DFT results

compound & space group & case & theory & remark & result \\
\hline
tetragonal iridium dioxide & P4$_{2}$/mnm, #136 & He$_{i}$ diffusion, in the (001) plane, where transport is slowest & RPBE + harmonic transition-state theory on rescaled r2SCAN geometries and vibrations & not checked against measurements; rough, as the barrier is comparable to kT & log₁₀ D (D in m²/s) at 100 °C -27.2; log₁₀ D (D in m²/s) at 400 °C -18.0; log₁₀ D (D in m²/s) at 800 °C -13.8; activation energy for diffusion from the Arrhenius slope at 400 °C 1.51 eV; base-10 logarithm of the Arrhenius prefactor for diffusion in m²/s at 400 °C -6.7 \\
gas-phase dissociation Co(vtms)(CO)2(NO) → Co(vtms)(CO)(NO) + CO & - & vtms: vinyltrimethylsilane & ωB97M-V//ωB97X-D3(BJ) & not checked against measurements; spin-contaminated & 0 K bond dissociation energy 0.81 eV \\
amorphous SiO$_{2}$ surface with 4.1 OH groups per nm² & - & band of the wag of CH2 bonded to two C (one mode per cell) at the reacting site after the step O-H* + O-Si(nPr)Cl2* → (O)2Si(nPr)Cl* + HCl (earlier: Si(nPr)Cl3 binds at O-H and loses Cl as HCl), 1.5 nm² surface cell & rev-vdW-DF2 & not checked against measurements; one small patch, and a learned potential made the glass; the product may have lower forms & I$_{IR}$ per cell (E ⊥ surface) 1.2 km/mol \\
cubic niobium metal & Im-3m, #229 & titanium replacing niobium at the pure screw (1/2)⟨111⟩ dislocation, b = 1/2⟨111⟩, line direction ⟨111⟩, defect spacing of 8.5 Å along the line & PBEsol & - & bulk value of the shortest Ti bond length 2.84 Å; Löwdin partial charge of Ti in bulk material 0.40 e \\
(0001) face of beta-Si$_{3}$N$_{4}$ carrying 6.0 NH$_{2}$ and 6.0 NH groups per square nanometer & - & etch step (*N)2(*NH)SiBr + HF(g) → (*N)2(*NH)SiF + HBr(g) (HF replacing Br), cell area 1.50 nm² & r2SCAN+rVV10 & - & ZPE correction to E$_{a}$ (adsorbed state → TS) -0.02 eV \\
atomic Pd adsorbed on the Si-terminated (100) facet of PdSi (structure type MnP) & - & unreconstructed surface & r²SCAN & not checked against measurements; its lowest form is Pd on Si's site plus Si adatom; a lower form of the defect may exist; may not be converged with the cell's size; another, rearranged cut of this plane is lower; this ideal face wouldn't be stable in equilibrium & jump attempt frequency along [010] in Vineyard's harmonic transition state theory 19 THz; TS imaginary frequency, magnitude, [010] direction 2.0 THz \\
baddeleyite-type hafnia & - & yttrium–scandium defect pair (Y$_{Hf}$–Sc$_{Hf}$), charge -1, spin 1/2, about C1 symmetry, nucleus: O with 2 Hf at 2.03 to 2.12 Å and 1 Sc at 2.06 Å, 2.8 Å from the atom with the most spin & DD-PBE0 on HSE06 geometries & this charge is never the stable one & isotropic ¹⁷O hyperfine constant A$_{iso}$ -7.50 MHz; anisotropic ¹⁷O hyperfine coupling constant b (A∥ = a + 2b) -8.25 MHz; C$_{Q}$(¹⁷O) -0.97 MHz; integrated spin magnetization in the atom's Voronoi volume 0.048 electrons \\
reaction Rh(EtCp)(CO)2* → Rh(cyclo[C(CHCH3)CHCHCHCH])(CO)2* + H* on Rh(111) precovered with 7.6 CO per nm² & - & supercell area of 1.57 nm² & rev-vdW-DF2 & - & stretched C-H bond length in the TS geometry (bond breaking) 1.70 Å; abs(ν$_{imag}$) at the TS, rigid slab 617 cm⁻¹; net atomic Bader charges summed over the adsorbate in the transition state 0.38 e; zero-point energy contribution to the forward activation barrier -0.18 eV \\
reaction H2O* + O* → 2 OH* on Si/Ti-terminated C54-TiSi2(131) (axes a < b < c) & - & - & harmonic transition-state theory on rev-vdW-DF2 & this method missed its lab check on barriers & log10 of the forward rate constant in s⁻¹ at 200 °C, per site at unit coverages 8.4; log10 of the forward rate constant in s⁻¹ at 300 °C, per site at unit coverages 9.0; log10 of the forward rate constant in s⁻¹ at 400 °C, per site at unit coverages 9.5; log10 of the reverse rate constant in s⁻¹ at 300 °C, per site at unit coverages 6.9 \\
non-crystalline In-Zn oxide of metal composition In:Zn = 1:3 & - & O atom (bonded to 1 In and 3 Zn at 2.01 to 2.07 Å), melt-quench model no. 6, without defects & LAK on r2SCAN geometries & such values missed their lab check; a learned potential made the glass & ¹⁷O quadrupolar coupling constant C_Q 3.16 MHz \\
Ge vacancy near the SiO$_{2}$/relaxed Si$_{0.25}$Ge$_{0.75}$(001) interface & - & 3.3 Å deep in Si$_{0.25}$Ge$_{0.75}$ from interface 2, site coordinated by 3 Ge and 1 Si & TASK & one site in one model; a nearby site is lower; a lower state of another sort isn't counted; the same calculation in HSE06 missed its lab check & thermodynamic charge transition level ε(0/-1) referenced to the Si$_{0.25}$Ge$_{0.75}$ valence band maximum 0.01 eV; thermodynamic charge transition level ε(-1/-2) referenced to the Si$_{0.25}$Ge$_{0.75}$ valence band maximum 0.63 eV \\
amorphous In2O3 & - & In atom (with a share of the trapped electrons; neighbours O at 2.16, 2.18, 2.19, 2.25 and 2.53 Å; nearest metal In at 2.85 Å; 3.92 Å from the defect) at interstitial H (charge -1; as a hydroxyl; nearest metals In at 2.6 Å, In at 2.7 Å, In at 2.8 Å, In at 3.5 Å and In at 3.6 Å) & LAK on r2SCAN geometries & such values missed their lab check, which had only other elements; a learned potential made the glass; the structure isn't a minimum in HSE06; it may ionize in a larger cell; metals trap two of the electrons, and in HSE06 such forms are almost never as stable as charge +1; includes a lasting rearrangement of the glass & ¹¹⁵In nuclear quadrupole coupling constant (C_Q) -160 MHz; quadrupole asymmetry parameter η 0.77 \\
the aqueous cleavage of the In-P bond of In(OH)2(H2O)-PH2 (a cluster model of InP) by H2SO4 & - & 3 further explicit waters, etchant at 1 mol/L, its parts already together, a path on which the metal first binds the new group & LC-ωPBE-D3(BJ)/SMD//B3LYP-D4 & this method missed its lab check; the change with temperature is unreliable; the metal has fewer neighbors than in many solids, so may react far more easily than its film; the metal may hold too few waters; ωB97M-V's barriers on metals are below measured ones & log10 of the Eyring rate constant per bond (s⁻¹) at 160 °C and 1 M preassociated etchant 4.5 \\
the reaction NiCp(NO)* → Ni(cyclo[CCHCHCHCH])(NO)* + H* on Ni/Si-terminated NiSi(111) precovered with 2.6 N(CH3)2 per nm² & - & 1.16 nm² cell & harmonic transition-state theory on rev-vdW-DF2 & this method missed its lab check on clean surfaces' barriers; the layer rearranges into a higher form than its reference, and a lower one may exist; a lower path may have been missed; may be too fast, as any rise to the separated fragments isn't counted & decadic logarithm of the reactive sticking coefficient at 300 °C in the absence of blocking by the layer -0.1 \\
Zn atom migration along the coincidence-matched Rh(111)/TiN(111) heterointerface with N-terminated TiN & - & periodic interface cell with 16:13 surface cells, 13.9° between the lattices, TiN strain -0.4% × -0.4% & RPBE & the same calculation in r2SCAN missed its lab check; an idealized interface & relative energy of substitutional Zn, referenced to the most stable Zn state there 0.00 eV; ΔE(Zn_Rh–V_Rh) vs. the lowest-energy Zn configuration there 0.31 eV \\
prereaction complex for the ligand exchange InH(CH$_{3}$)$_{2}$(g) + BH$_{3}$(g) → InH$_{2}$(CH$_{3}$)(g) + BH$_{2}$CH$_{3}$(g) & - & singlet spin state & ωB97X-D3(BJ) & - & r_In–C (bond cleaved in the reaction) 2.12 Å; indium-carbon bond order from Mayer analysis for the bond that the reaction breaks 1.10; r_B–H (bond cleaved in the reaction) 1.28 Å; boron-hydrogen bond order from Mayer analysis for the bond that the reaction breaks 0.65; r_In–H (bond formed during the reaction) 1.99 Å; In-H Mayer bond order (bond formed by the reaction) 0.30 \\